Relaxed structures from a DFT study of S on C's site at the Si core of the basal 90° Shockley partial in SiC (P63mc)

They can include metastable forms and reference structures, such as a clean host or a free molecule. Learned potentials proposed many of the starting structures, and made any amorphous part.

The defect in the dipole's cell (C447SSi448), relaxed in r2SCAN:
896
Lattice="19.5304 -20.1947 -1.4829 17.7455 20.1947 1.5496 0 0 12.3107" pbc="T T T"
C 7.013 -2.982 -0.082
Si 5.336 -2.255 -0.098
C 19.113 -17.969 -0.012
Si 20.907 -17.346 -0.02
C 20.989 -15.45 -0.001
C 15.696 -15.422 0.008
Si 17.466 -14.802 0.007
Si 22.779 -14.829 0.002
C 17.503 -12.907 0.022
C 22.817 -12.922 0.024
Si 15.737 -12.278 0.025
Si 21.042 -12.29 0.023
Si 26.391 -12.319 0.044
C 10.429 -10.419 0.029
C 15.736 -10.397 0.037
C 21.052 -10.392 0.037
C 26.402 -10.398 0.047
Si 13.961 -9.782 0.038
Si 19.269 -9.763 0.04
Si 24.619 -9.759 0.042
C 8.648 -7.955 0.006
Si 10.419 -7.361 0.039
Si 26.412 -7.217 0.04
C 26.398 -5.285 0.044
C 31.82 -5.314 0.04
Si 6.936 -4.855 -0.031
Si 28.201 -4.569 0.04
C 33.751 -2.811 0.018
C 28.209 -2.578 0.013
Si 31.987 -2.137 0.015
C 13.939 -7.902 0.052
C 19.246 -7.864 0.054
C 24.616 -7.838 0.052
C 29.976 -7.821 0.053
Si 15.692 -7.261 0.058
Si 21.014 -7.236 0.054
C 10.411 -5.51 0.061
C 15.639 -5.376 0.078
C 20.961 -5.341 0.069
Si 12.135 -4.821 0.081
Si 17.383 -4.728 0.077
Si 22.723 -4.701 0.06
C 12.08 -2.935 0.126
C 17.264 -2.834 0.092
C 22.576 -2.8 0.061
Si 15.468 -2.217 0.11
Si 20.732 -2.175 0.067
C 15.241 -0.332 0.136
C 20.535 -0.296 0.088
C 25.771 -0.204 0.134
Si 18.737 0.33 0.095
Si 24.006 0.374 0.086
Si 10.317 -2.409 0.153
Si 13.416 0.279 0.188
C 9.893 -0.575 0.45
C 8.308 -0.56 1.102
Si 7.89 -2.393 1.443
C 2.939 -0.318 1.426
Si 4.763 0.292 1.373
C 4.942 2.184 1.437
Si 6.779 2.766 1.441
Si 18.253 -17.332 1.53
C 23.661 -15.471 1.537
C 18.335 -15.439 1.543
Si 20.114 -14.813 1.542
Si 7.767 -7.354 1.539
C 7.78 -5.497 1.522
C 4.442 -2.877 1.453
Si 2.72 -2.214 1.461
C 34.899 -0.29 1.535
C 29.672 -0.174 1.492
Si 36.696 0.334 1.529
Si 31.438 0.39 1.526
C 31.6 2.279 1.547
Si 33.368 2.883 1.547
C 6.822 4.677 1.496
Si 10.433 10.44 1.543
C 15.803 12.31 1.536
C 21.101 12.282 1.536
Si 17.588 12.932 1.532
Si 22.873 12.884 1.537
Si 12.249 12.979 1.534
C 17.65 14.824 1.515
C 22.911 14.761 1.515
Si 14.11 15.489 1.517
Si 19.441 15.451 1.508
C 19.563 17.348 1.48
Si 17.821 17.996 1.487
Si 14.836 -14.778 1.55
C 14.86 -12.893 1.562
C 20.154 -12.912 1.56
C 25.49 -12.946 1.577
Si 13.092 -12.276 1.564
Si 18.384 -12.284 1.563
Si 23.713 -12.3 1.568
C 13.088 -10.407 1.574
C 18.389 -10.394 1.577
C 23.725 -10.391 1.58
Si 11.312 -9.811 1.57
Si 16.611 -9.767 1.579
Si 21.937 -9.766 1.58
Si 27.297 -9.757 1.59
C 11.301 -7.948 1.578
C 16.585 -7.876 1.594
C 21.917 -7.86 1.593
C 27.302 -7.826 1.593
Si 13.051 -7.301 1.592
Si 23.69 -7.25 1.594
Si 18.346 -7.245 1.596
Si 29.088 -7.168 1.591
C 13.016 -5.426 1.616
C 18.288 -5.355 1.612
C 23.649 -5.337 1.604
C 29.098 -5.223 1.585
Si 9.541 -4.92 1.601
Si 25.461 -4.911 1.602
Si 14.746 -4.753 1.621
Si 20.041 -4.714 1.611
Si 30.941 -4.65 1.578
C 14.644 -2.86 1.649
C 19.913 -2.819 1.623
C 31.014 -2.754 1.563
S 25.353 -2.726 1.618
Si 18.1 -2.196 1.632
Si 34.684 -2.182 1.552
Si 23.179 -2.057 1.619
Si 29.245 -2.003 1.556
C 17.896 -0.313 1.642
C 23.139 -0.237 1.635
Si 21.351 0.37 1.629
C 10.506 2.085 1.645
C 15.927 2.205 1.636
C 21.229 2.246 1.613
C 26.435 2.381 1.601
Si 12.298 2.77 1.641
Si 17.689 2.843 1.62
Si 22.982 2.879 1.607
Si 28.173 3.011 1.559
C 12.234 4.674 1.599
C 17.609 4.73 1.597
C 22.917 4.76 1.59
C 28.182 4.865 1.565
Si 8.628 5.286 1.56
Si 14.018 5.334 1.595
Si 19.375 5.369 1.591
Si 24.667 5.422 1.585
Si 29.951 5.446 1.564
C 8.638 7.22 1.554
C 13.991 7.242 1.574
C 19.337 7.26 1.574
C 24.643 7.295 1.575
C 29.956 7.318 1.573
Si 12.205 7.866 1.567
Si 17.558 7.881 1.572
Si 22.871 7.891 1.572
Si 28.18 7.915 1.573
C 12.208 9.78 1.551
C 17.551 9.772 1.556
C 22.857 9.763 1.56
Si 15.778 10.409 1.551
Si 21.091 10.395 1.554
Si 26.398 10.375 1.566
C 9.557 -3.089 1.664
Si 12.86 -2.26 1.674
Si 16.087 0.312 1.664
Si 26.656 0.52 1.687
C 12.569 -0.377 1.755
Si 10.699 0.185 1.888
Si 7.492 0.205 2.75
C 5.623 -0.361 2.883
Si 6.936 -4.855 3.047
C 7.013 -2.982 2.995
Si 5.336 -2.255 2.979
Si 2.081 0.321 2.975
Si 28.821 0.536 3.023
C 7.686 2.105 2.97
C 2.248 2.213 2.996
Si 4.059 2.825 2.985
Si 5.932 5.33 3.036
Si 22.074 15.42 3.045
C 16.907 17.363 3.032
C 19.113 -17.969 3.066
Si 20.907 -17.346 3.058
C 20.989 -15.45 3.077
C 15.697 -15.422 3.086
Si 17.467 -14.802 3.085
Si 22.779 -14.829 3.08
C 17.503 -12.907 3.1
C 22.817 -12.921 3.102
Si 15.737 -12.278 3.103
Si 21.042 -12.29 3.103
Si 26.391 -12.319 3.123
C 10.429 -10.419 3.106
C 15.736 -10.397 3.115
C 21.052 -10.392 3.118
C 26.402 -10.398 3.127
Si 13.961 -9.782 3.116
Si 19.269 -9.763 3.119
Si 24.62 -9.759 3.124
C 8.648 -7.955 3.084
C 13.939 -7.902 3.13
C 19.247 -7.864 3.133
C 24.617 -7.837 3.133
C 29.976 -7.821 3.131
Si 10.419 -7.361 3.116
Si 15.692 -7.261 3.136
Si 21.014 -7.236 3.136
Si 26.413 -7.217 3.147
C 10.411 -5.51 3.139
C 20.962 -5.34 3.146
C 31.82 -5.315 3.118
Si 28.201 -4.569 3.129
C 33.752 -2.811 3.095
C 28.208 -2.577 3.131
Si 31.989 -2.137 3.097
C 32.27 -0.258 3.068
Si 34.056 0.351 3.075
C 34.218 2.242 3.084
C 23.858 2.259 3.147
C 29.016 2.399 3.091
Si 9.542 2.692 3.137
Si 30.772 2.939 3.089
Si 25.578 2.953 3.14
C 9.528 4.627 3.116
C 14.931 4.712 3.139
C 20.269 4.743 3.133
C 25.547 4.821 3.124
C 30.818 4.817 3.1
Si 11.319 5.297 3.129
Si 16.705 5.356 3.133
Si 22.029 5.381 3.128
Si 27.304 5.459 3.108
C 11.312 7.221 3.108
C 16.669 7.254 3.114
C 21.994 7.267 3.113
C 27.295 7.322 3.111
Si 9.533 7.864 3.093
Si 14.884 7.875 3.11
Si 20.22 7.884 3.111
Si 25.521 7.906 3.112
C 9.541 9.788 3.082
C 14.883 9.774 3.093
C 20.208 9.767 3.096
C 25.511 9.769 3.105
Si 13.108 10.419 3.088
Si 18.44 10.404 3.091
Si 23.739 10.382 3.097
C 13.13 12.331 3.075
C 18.46 12.299 3.074
C 23.74 12.256 3.08
Si 14.925 12.947 3.072
Si 20.237 12.917 3.071
C 14.983 14.841 3.058
C 20.293 14.806 3.051
Si 16.786 15.467 3.051
C 15.639 -5.376 3.156
C 26.398 -5.284 3.154
Si 12.135 -4.821 3.159
Si 17.383 -4.728 3.156
Si 22.724 -4.7 3.155
C 12.08 -2.935 3.204
C 17.264 -2.835 3.173
C 22.578 -2.8 3.177
Si 10.317 -2.409 3.231
Si 15.468 -2.217 3.189
Si 20.733 -2.175 3.178
C 15.241 -0.333 3.214
C 20.537 -0.296 3.172
C 25.778 -0.195 3.211
Si 18.738 0.33 3.18
Si 24.009 0.376 3.188
C 13.238 2.172 3.191
C 18.591 2.22 3.161
Si 15.01 2.821 3.171
Si 20.343 2.861 3.154
Si 13.416 0.279 3.266
Si 26.394 -1.922 3.403
C 9.893 -0.575 3.527
C 8.308 -0.56 4.18
C 4.442 -2.877 4.531
Si 7.89 -2.393 4.521
Si 2.72 -2.214 4.538
C 2.939 -0.318 4.504
Si 4.763 0.292 4.451
C 4.942 2.184 4.515
Si 6.779 2.766 4.519
C 18.019 19.892 4.547
Si 18.253 -17.332 4.608
C 23.661 -15.471 4.615
C 18.335 -15.44 4.621
Si 14.837 -14.777 4.628
Si 20.114 -14.813 4.62
C 14.86 -12.893 4.64
C 20.154 -12.913 4.638
Si 13.092 -12.275 4.641
Si 18.384 -12.284 4.641
Si 23.714 -12.298 4.646
Si 11.312 -9.811 4.648
Si 7.767 -7.354 4.617
C 7.78 -5.497 4.6
C 31.027 -2.758 4.645
Si 34.684 -2.182 4.63
C 34.901 -0.29 4.614
C 29.679 -0.178 4.572
Si 36.697 0.334 4.607
Si 31.442 0.39 4.605
C 31.602 2.28 4.625
Si 33.369 2.883 4.625
Si 28.176 3.016 4.637
C 6.822 4.677 4.573
C 28.182 4.869 4.642
Si 8.628 5.286 4.638
Si 29.952 5.447 4.641
C 8.638 7.22 4.632
Si 12.205 7.866 4.645
Si 17.558 7.881 4.65
C 12.208 9.78 4.629
C 17.551 9.772 4.633
C 22.857 9.764 4.637
Si 10.433 10.44 4.622
Si 15.778 10.409 4.629
Si 21.091 10.395 4.632
Si 26.398 10.375 4.644
C 15.803 12.31 4.613
C 21.101 12.282 4.614
Si 17.588 12.932 4.61
Si 22.873 12.884 4.614
Si 12.249 12.979 4.612
C 17.65 14.824 4.593
C 22.911 14.761 4.592
Si 14.11 15.489 4.595
Si 19.441 15.451 4.585
C 19.563 17.348 4.557
Si 17.821 17.996 4.565
C 25.49 -12.945 4.655
C 13.088 -10.407 4.652
C 18.389 -10.393 4.655
C 23.726 -10.39 4.659
Si 16.611 -9.767 4.657
Si 21.942 -9.757 4.659
Si 27.297 -9.755 4.673
C 11.301 -7.948 4.656
C 16.585 -7.876 4.672
C 21.928 -7.848 4.67
C 27.305 -7.827 4.68
Si 13.051 -7.301 4.67
Si 18.346 -7.245 4.675
Si 23.706 -7.21 4.675
Si 29.089 -7.167 4.672
C 13.016 -5.426 4.694
C 18.288 -5.356 4.69
C 23.667 -5.301 4.681
C 29.099 -5.229 4.665
Si 9.541 -4.92 4.679
Si 14.746 -4.753 4.699
Si 20.043 -4.715 4.692
Si 30.94 -4.652 4.658
Si 25.45 -4.643 4.693
C 9.556 -3.089 4.742
C 14.644 -2.86 4.727
C 19.909 -2.822 4.711
C 25.356 -2.74 4.717
Si 18.101 -2.198 4.715
Si 23.476 -2.131 4.707
Si 29.259 -2.015 4.659
C 17.896 -0.314 4.722
C 23.177 -0.273 4.715
Si 16.088 0.312 4.744
Si 21.388 0.346 4.71
C 10.506 2.085 4.723
C 15.927 2.204 4.714
C 21.237 2.234 4.69
C 26.438 2.387 4.682
Si 12.298 2.77 4.718
Si 17.69 2.842 4.699
Si 22.983 2.877 4.686
C 12.234 4.674 4.676
C 17.609 4.729 4.675
C 22.918 4.76 4.668
Si 14.018 5.334 4.673
Si 19.375 5.369 4.67
Si 24.667 5.423 4.662
C 13.991 7.242 4.652
C 19.337 7.26 4.652
C 24.643 7.296 4.652
C 29.956 7.319 4.65
Si 22.871 7.891 4.65
Si 28.18 7.915 4.651
Si 12.86 -2.26 4.752
C 12.569 -0.377 4.833
Si 26.661 0.53 4.797
Si 10.699 0.185 4.966
Si 7.492 0.205 5.828
C 5.623 -0.361 5.961
C 7.686 2.105 6.048
C 19.113 -17.968 6.144
Si 20.907 -17.346 6.135
Si 6.936 -4.855 6.124
C 7.013 -2.982 6.073
Si 5.336 -2.255 6.057
C 32.271 -0.259 6.147
Si 2.081 0.321 6.053
Si 28.823 0.543 6.088
C 2.248 2.213 6.074
Si 4.06 2.825 6.063
Si 5.932 5.331 6.114
Si 14.925 12.946 6.15
Si 20.237 12.917 6.149
C 14.983 14.841 6.135
C 20.293 14.806 6.128
Si 22.074 15.42 6.123
Si 16.786 15.466 6.129
C 16.908 17.363 6.109
C 20.989 -15.45 6.155
C 15.696 -15.422 6.164
Si 17.466 -14.802 6.163
Si 22.779 -14.828 6.158
C 17.503 -12.907 6.177
C 22.817 -12.921 6.18
Si 15.737 -12.278 6.18
Si 21.043 -12.287 6.18
Si 26.39 -12.316 6.201
C 10.429 -10.419 6.184
C 15.736 -10.396 6.193
C 21.053 -10.389 6.194
C 26.4 -10.397 6.205
Si 13.961 -9.782 6.194
Si 19.271 -9.761 6.196
Si 24.621 -9.748 6.2
C 8.647 -7.955 6.161
C 13.939 -7.902 6.207
C 19.249 -7.862 6.21
C 24.618 -7.827 6.209
C 29.978 -7.821 6.21
Si 10.419 -7.361 6.194
Si 15.692 -7.261 6.214
Si 21.019 -7.23 6.213
Si 26.404 -7.176 6.214
C 10.41 -5.511 6.216
C 15.639 -5.376 6.233
C 20.965 -5.337 6.224
C 26.39 -5.253 6.217
C 31.821 -5.316 6.197
Si 12.135 -4.821 6.236
Si 17.384 -4.728 6.234
Si 22.732 -4.687 6.227
Si 28.19 -4.557 6.204
C 22.611 -2.796 6.233
C 33.755 -2.812 6.175
C 28.182 -2.584 6.192
Si 20.778 -2.179 6.242
Si 31.992 -2.139 6.177
C 20.547 -0.301 6.246
Si 34.056 0.35 6.154
C 18.594 2.218 6.238
C 34.218 2.242 6.162
C 23.859 2.26 6.225
C 29.018 2.404 6.167
Si 9.542 2.692 6.215
Si 15.011 2.821 6.249
Si 20.348 2.855 6.229
Si 30.773 2.941 6.167
Si 25.575 2.957 6.219
C 9.528 4.627 6.194
C 14.931 4.712 6.217
C 20.271 4.74 6.21
C 25.546 4.825 6.201
C 30.819 4.818 6.178
Si 11.319 5.297 6.207
Si 16.705 5.356 6.211
Si 22.03 5.381 6.205
Si 27.304 5.46 6.185
C 11.311 7.222 6.186
C 16.669 7.254 6.191
C 21.994 7.266 6.191
C 27.295 7.323 6.189
Si 9.533 7.865 6.171
Si 14.885 7.875 6.188
Si 20.22 7.884 6.188
Si 25.521 7.907 6.189
C 9.541 9.789 6.161
C 14.883 9.774 6.171
C 20.208 9.767 6.173
C 25.511 9.769 6.183
Si 13.108 10.419 6.166
Si 18.44 10.404 6.169
Si 23.739 10.382 6.175
C 13.13 12.33 6.153
C 18.46 12.299 6.152
C 23.74 12.256 6.158
C 12.079 -2.935 6.281
C 17.264 -2.835 6.252
Si 10.317 -2.409 6.309
Si 15.468 -2.218 6.267
Si 26.221 -2.044 6.268
C 15.241 -0.333 6.292
C 25.785 -0.22 6.3
Si 13.416 0.279 6.344
Si 18.748 0.327 6.254
Si 24.02 0.369 6.262
C 13.238 2.172 6.269
C 9.893 -0.575 6.605
C 8.308 -0.56 7.258
Si 4.763 0.292 7.529
C 4.442 -2.877 7.609
Si 7.89 -2.394 7.598
Si 2.72 -2.214 7.616
C 2.939 -0.319 7.582
C 29.664 -0.181 7.641
C 4.942 2.184 7.592
Si 6.779 2.767 7.597
C 19.563 17.348 7.635
Si 17.821 17.996 7.643
C 18.02 19.892 7.625
Si 18.252 -17.332 7.686
C 23.661 -15.471 7.692
C 18.335 -15.44 7.699
Si 14.836 -14.778 7.705
Si 20.114 -14.813 7.698
C 14.86 -12.894 7.717
C 20.154 -12.912 7.715
C 25.49 -12.945 7.732
Si 13.092 -12.276 7.719
Si 18.384 -12.284 7.718
Si 23.714 -12.296 7.723
C 13.088 -10.407 7.729
C 18.389 -10.393 7.732
C 23.726 -10.387 7.735
Si 11.312 -9.811 7.726
Si 16.612 -9.766 7.735
Si 21.942 -9.755 7.736
Si 27.295 -9.747 7.746
C 11.301 -7.948 7.733
C 16.587 -7.875 7.75
C 21.928 -7.849 7.748
C 27.3 -7.816 7.748
Si 7.767 -7.354 7.694
Si 13.051 -7.301 7.748
Si 23.705 -7.208 7.75
Si 29.086 -7.163 7.746
C 7.78 -5.497 7.678
C 29.1 -5.229 7.74
Si 30.937 -4.65 7.733
C 31.017 -2.755 7.718
Si 34.686 -2.182 7.708
Si 29.229 -2.021 7.71
C 34.901 -0.29 7.692
Si 36.697 0.334 7.685
Si 31.433 0.388 7.679
C 31.6 2.279 7.702
Si 33.368 2.883 7.702
Si 28.172 3.014 7.713
C 6.822 4.677 7.651
C 22.918 4.76 7.745
C 28.181 4.868 7.72
Si 8.627 5.287 7.715
Si 19.376 5.367 7.746
Si 24.666 5.424 7.739
Si 29.951 5.447 7.719
C 8.637 7.221 7.709
C 13.991 7.242 7.729
C 19.338 7.259 7.729
C 24.643 7.296 7.73
C 29.956 7.319 7.728
Si 12.205 7.866 7.723
Si 17.558 7.881 7.727
Si 22.87 7.891 7.728
Si 28.18 7.916 7.728
C 12.208 9.78 7.706
C 17.551 9.772 7.711
C 22.857 9.764 7.715
Si 10.434 10.441 7.7
Si 15.779 10.409 7.707
Si 21.091 10.395 7.709
Si 26.397 10.375 7.722
C 15.803 12.31 7.691
C 21.101 12.282 7.691
Si 17.588 12.932 7.688
Si 22.873 12.884 7.692
Si 12.249 12.979 7.69
C 17.65 14.824 7.67
C 22.91 14.761 7.67
Si 14.11 15.489 7.673
Si 19.441 15.451 7.663
Si 18.348 -7.243 7.752
C 13.015 -5.426 7.771
C 18.291 -5.355 7.767
C 23.664 -5.308 7.759
Si 9.541 -4.92 7.757
Si 14.746 -4.753 7.777
Si 20.047 -4.712 7.766
Si 25.446 -4.641 7.759
C 9.556 -3.089 7.819
C 14.642 -2.86 7.804
C 19.924 -2.82 7.778
C 25.338 -2.75 7.772
Si 12.859 -2.261 7.829
Si 18.112 -2.198 7.787
Si 23.474 -2.142 7.774
C 17.9 -0.315 7.797
C 23.173 -0.277 7.79
Si 16.09 0.311 7.819
Si 21.391 0.342 7.783
C 10.506 2.085 7.801
C 15.928 2.204 7.791
C 21.238 2.232 7.768
C 26.433 2.386 7.757
Si 12.298 2.77 7.796
Si 17.691 2.841 7.775
Si 22.983 2.877 7.762
C 12.234 4.674 7.754
C 17.609 4.729 7.752
Si 14.018 5.334 7.751
C 12.568 -0.378 7.91
Si 26.635 0.524 7.859
Si 10.699 0.185 8.043
Si 7.492 0.205 8.906
C 5.623 -0.361 9.038
Si 5.336 -2.255 9.135
Si 2.081 0.321 9.131
C 7.686 2.105 9.126
Si 4.06 2.825 9.14
C 19.113 -17.969 9.221
Si 20.907 -17.346 9.213
C 20.989 -15.45 9.232
C 15.696 -15.422 9.241
Si 17.466 -14.802 9.24
Si 22.779 -14.828 9.235
C 8.647 -7.955 9.239
Si 6.936 -4.855 9.202
C 7.013 -2.982 9.151
C 33.754 -2.811 9.25
Si 31.99 -2.139 9.246
C 32.266 -0.259 9.222
Si 34.053 0.351 9.23
Si 28.811 0.541 9.159
C 2.248 2.213 9.151
C 34.217 2.242 9.239
C 29.015 2.401 9.243
Si 30.771 2.939 9.243
Si 5.932 5.331 9.191
Si 9.532 7.866 9.249
C 9.539 9.791 9.238
C 14.883 9.774 9.248
Si 13.108 10.419 9.243
Si 18.44 10.404 9.247
C 13.131 12.33 9.23
C 18.46 12.299 9.229
C 23.74 12.256 9.235
Si 14.926 12.946 9.228
Si 20.237 12.917 9.227
C 14.983 14.841 9.213
C 20.293 14.806 9.206
Si 22.074 15.42 9.201
Si 16.787 15.466 9.207
C 16.909 17.362 9.187
C 17.502 -12.907 9.255
C 22.817 -12.921 9.257
Si 15.737 -12.278 9.258
Si 21.043 -12.288 9.257
Si 26.39 -12.317 9.277
C 10.429 -10.419 9.262
C 15.736 -10.397 9.27
C 21.053 -10.39 9.271
C 26.4 -10.397 9.28
Si 13.961 -9.782 9.271
Si 19.271 -9.761 9.274
Si 24.621 -9.748 9.277
C 13.939 -7.902 9.285
C 19.249 -7.863 9.288
C 24.618 -7.827 9.287
C 29.977 -7.821 9.285
Si 10.419 -7.361 9.272
Si 15.692 -7.261 9.291
Si 21.019 -7.23 9.288
Si 26.404 -7.176 9.284
C 10.41 -5.511 9.294
C 15.639 -5.376 9.311
C 20.965 -5.337 9.302
C 26.389 -5.253 9.293
C 31.821 -5.316 9.273
Si 12.135 -4.821 9.314
Si 17.384 -4.728 9.309
Si 22.732 -4.687 9.298
Si 28.19 -4.557 9.274
C 17.264 -2.835 9.324
C 22.611 -2.796 9.314
C 28.18 -2.584 9.26
Si 15.468 -2.218 9.342
Si 20.778 -2.179 9.314
Si 26.219 -2.044 9.278
C 20.546 -0.301 9.323
Si 18.747 0.327 9.33
Si 24.011 0.37 9.327
C 13.238 2.172 9.346
C 18.594 2.218 9.316
C 23.857 2.26 9.303
Si 9.542 2.692 9.293
Si 15.011 2.821 9.326
Si 20.348 2.855 9.305
Si 25.573 2.958 9.293
C 9.527 4.627 9.272
C 14.931 4.712 9.294
C 20.27 4.74 9.287
C 25.545 4.825 9.279
C 30.818 4.817 9.255
Si 11.319 5.298 9.284
Si 16.706 5.356 9.287
Si 22.03 5.381 9.282
Si 27.303 5.459 9.263
C 11.311 7.222 9.263
C 16.67 7.254 9.269
C 21.994 7.266 9.269
C 27.295 7.323 9.266
Si 14.885 7.875 9.265
Si 20.22 7.884 9.266
Si 25.521 7.906 9.267
C 20.208 9.767 9.251
C 25.511 9.769 9.261
Si 23.739 10.382 9.252
C 12.079 -2.935 9.359
Si 10.317 -2.409 9.386
C 15.24 -0.333 9.368
C 25.769 -0.221 9.363
Si 13.416 0.279 9.421
C 9.893 -0.575 9.683
C 8.308 -0.56 10.335
Si 4.763 0.292 10.607
C 4.442 -2.877 10.686
Si 7.89 -2.394 10.676
Si 2.72 -2.214 10.694
C 2.939 -0.319 10.659
C 29.664 -0.177 10.718
C 4.942 2.184 10.67
Si 6.779 2.767 10.674
C 6.822 4.677 10.729
C 17.65 14.824 10.748
C 22.911 14.761 10.748
Si 14.11 15.489 10.75
Si 19.441 15.451 10.741
C 19.563 17.348 10.713
Si 17.821 17.996 10.721
C 18.02 19.892 10.703
Si 18.252 -17.333 10.763
C 23.661 -15.471 10.769
C 18.335 -15.44 10.776
Si 14.836 -14.779 10.783
Si 20.114 -14.813 10.775
C 14.86 -12.894 10.795
C 20.154 -12.913 10.792
C 25.49 -12.945 10.809
Si 13.092 -12.276 10.797
Si 18.384 -12.284 10.795
Si 23.713 -12.298 10.8
C 13.088 -10.407 10.807
C 18.389 -10.394 10.809
C 23.726 -10.39 10.812
Si 11.312 -9.811 10.803
Si 16.611 -9.767 10.812
Si 21.942 -9.757 10.812
Si 27.297 -9.755 10.819
C 11.301 -7.948 10.811
C 16.585 -7.876 10.827
C 21.928 -7.849 10.826
C 27.305 -7.827 10.817
Si 7.767 -7.354 10.772
Si 13.051 -7.301 10.825
Si 18.346 -7.245 10.828
Si 23.706 -7.211 10.824
Si 29.089 -7.167 10.821
C 7.78 -5.497 10.755
C 13.016 -5.426 10.849
C 18.288 -5.356 10.845
C 23.666 -5.302 10.838
C 29.099 -5.229 10.815
Si 9.541 -4.92 10.834
Si 20.042 -4.715 10.84
Si 30.939 -4.651 10.809
Si 25.449 -4.644 10.825
C 19.909 -2.822 10.845
C 31.023 -2.757 10.791
C 25.354 -2.743 10.827
Si 34.683 -2.182 10.785
Si 23.473 -2.132 10.842
Si 29.254 -2.015 10.761
C 34.899 -0.29 10.769
Si 36.696 0.334 10.762
Si 31.433 0.39 10.756
C 21.236 2.234 10.847
C 31.599 2.279 10.779
C 26.435 2.388 10.832
Si 22.982 2.877 10.838
Si 33.367 2.883 10.78
Si 28.174 3.014 10.79
C 12.234 4.674 10.832
C 17.609 4.729 10.829
C 22.917 4.76 10.824
C 28.182 4.867 10.798
Si 8.627 5.287 10.793
Si 14.018 5.334 10.828
Si 19.375 5.369 10.822
Si 24.667 5.423 10.818
Si 29.951 5.446 10.796
C 8.637 7.221 10.787
C 13.991 7.242 10.807
C 19.337 7.26 10.807
C 24.643 7.296 10.808
C 29.956 7.318 10.806
Si 12.205 7.866 10.8
Si 17.558 7.881 10.805
Si 22.87 7.891 10.805
Si 28.18 7.915 10.806
C 12.208 9.78 10.784
C 17.551 9.772 10.789
C 22.857 9.764 10.793
Si 10.434 10.441 10.776
Si 15.779 10.409 10.785
Si 21.091 10.395 10.787
Si 26.397 10.375 10.799
C 15.803 12.31 10.769
C 21.101 12.282 10.769
Si 17.588 12.932 10.765
Si 22.873 12.884 10.77
Si 12.249 12.979 10.767
Si 14.746 -4.753 10.854
C 9.556 -3.089 10.897
C 14.644 -2.86 10.881
Si 12.86 -2.26 10.906
Si 18.101 -2.198 10.86
C 17.896 -0.314 10.872
C 23.17 -0.274 10.867
Si 16.087 0.312 10.896
Si 21.385 0.346 10.858
Si 26.64 0.529 10.904
C 10.506 2.085 10.878
C 15.927 2.204 10.868
Si 12.298 2.77 10.873
Si 17.689 2.842 10.851
C 12.569 -0.377 10.988
Si 10.699 0.185 11.121
Si 7.492 0.205 11.983
Si 26.388 -1.926 12.142
C 5.623 -0.361 12.116
Si 2.081 0.321 12.208
Si 28.815 0.538 12.249
C 7.686 2.105 12.203
C 2.248 2.213 12.229
Si 4.059 2.825 12.218
C 32.265 -0.258 12.299
Si 34.053 0.351 12.307
C 34.217 2.242 12.316
C 29.014 2.398 12.321
Si 30.771 2.938 12.321
C 9.528 4.627 12.349
C 30.817 4.816 12.333
Si 5.932 5.331 12.269
Si 27.304 5.458 12.341
C 11.311 7.221 12.341
C 16.67 7.254 12.346
C 21.994 7.267 12.346
C 27.295 7.322 12.344
Si 9.533 7.865 12.326
Si 14.885 7.875 12.343
Si 20.22 7.884 12.343
Si 25.521 7.906 12.345
C 9.541 9.789 12.315
C 14.883 9.774 12.326
C 20.208 9.767 12.329
C 25.511 9.769 12.339
Si 13.108 10.419 12.321
Si 18.44 10.404 12.324
Si 23.739 10.382 12.33
C 13.13 12.33 12.308
C 18.46 12.299 12.307
C 23.74 12.256 12.313
Si 14.925 12.947 12.305
Si 20.237 12.917 12.304
C 14.983 14.841 12.291
C 20.293 14.806 12.284
Si 22.074 15.42 12.278
Si 16.786 15.467 12.284
C 16.907 17.363 12.265
C 13.238 2.172 12.424
C 18.59 2.22 12.393
C 23.857 2.259 12.381
Si 9.542 2.692 12.37
Si 15.01 2.821 12.404
Si 20.342 2.861 12.38
Si 25.576 2.954 12.373
C 14.931 4.712 12.372
C 20.269 4.743 12.364
C 25.546 4.822 12.357
Si 11.319 5.297 12.362
Si 16.705 5.356 12.365
Si 22.029 5.382 12.36
C 18.019 19.892 13.78
